Simulation summary

Ba10La2Cu3O6N6 (Immm) was studied in r2SCAN (remark: the magnetic order is undecided), where its net magnetic moment equals 0.0 μB/atom.

Within r2SCAN, monoclinic monocalcium gallate is found to have a net magnetic moment of 0.0 μB/atom.

Within r2SCAN, hexagonal YPtAs (P6̄m2, No. 187) is found to have a shear modulus of 39 GPa and a Young's modulus of 106 GPa.

Within r2SCAN, BiAlO4 (P2/c) is found to have a formation energy of -1.9 eV/atom.

monoclinic CaUZr₂₂O₂₄N₁₆ (Pm, No. 6) was studied in r2SCANh, where its calculated least direct gap equals 3.11 eV, its calculated band gap with spin-orbit coupling equals 2.91 eV, its density equals 5.22 g/cm³ and its energy above competing phases equals 17 meV/atom.

BiSbO4 (P-1) was studied in r2SCAN, where its net magnetic moment equals 0.0 μB/atom.

Within a learned potential, on slabs that it relaxed and DFT didn't, triclinic AlVMoO₇ (P1̄, No. 2) is found to have a mean surface energy of the equilibrium shape, from slabs that a learned potential relaxed and DFT didn't of 0.54 J/m², a share of the equilibrium shape on its main form of face, from slabs that a learned potential relaxed and DFT didn't of 39 %, a flatness of the equilibrium shape, from slabs that a learned potential relaxed and DFT didn't of 1.48, an elongation of the equilibrium shape, from slabs that a learned potential relaxed and DFT didn't of 1.24 and a sphericity of the equilibrium shape, from slabs that a learned potential relaxed and DFT didn't of 0.84.

The (211) surface of cubic Tm₄Rh₇Ge₆ (Im3̄m, No. 229) was studied in r2SCAN, where its surface energy equals 1.7 J/m2.

orthorhombic EuHf₃N₅ (Cmcm, No. 63) was studied in r2SCAN, where its formation energy equals -1.8 eV/atom.

Within r2SCAN, the (120) surface of orthorhombic MgAl₆GeP₈ (Pmn2₁, No. 31) is found to have a surface energy of 0.9 J/m2.

Within r2SCAN, the (202̄1) surface of hexagonal CaPd₅ (P6/mmm, No. 191) is found to have a work function of 4.2 eV.

Within r2SCAN, against HSE06's band edges, interstitial H in NaBC (P63/mmc) is found to have a defect's donor level, below the conduction-band bottom of 0.61 eV, a defect's deepest level, from the nearer band edge of 0.61 eV, a defect's acceptor level, above the valence-band top of 0.86 eV and a formation energy of interstitial H⁺ at the valence-band top of 1.42 eV.

tetragonal Li₂MgSnSe₄ (I4̄2m, No. 121) was studied in r2SCAN+rVV10, where its density equals 3.90 g/cm³, its energy above competing phases equals 5 meV/atom and its cohesive energy equals 3.50 eV/atom. When Li2MgSnSe4 (orthorhombic) is measured, the density is 3.867 g/cm³ (calculated from X-ray cell).

rhombohedral GaRhSe₃ (R3m, No. 160) was studied in r2SCAN+rVV10, where its barrier to sliding equals 2.61 meV/Å².

triclinic Ag₁₅Cd₈MoSi₈Te₈Se₂₄ (P1, No. 1) was studied in r2SCAN+rVV10, where its largest atomic moment equals 2.72 μB, its magnetisation equals 0.00 T and its lead of parallel spins over the best other order equals -2 meV per magnetic atom.

orthorhombic MoGaAl (Cmcm, No. 63) was studied in r2SCAN+rVV10, where its formation energy equals -0.3 eV/atom.